Al2CTe(1 0 1) surface [I-42d, No. 122] / r2SCAN+rVV10 / surface energy per unit area: 1.17 J/m^2
B33 HfPt [Cmcm], (110) surface / r²SCAN / surface energy per unit area: 2.00 J/m^2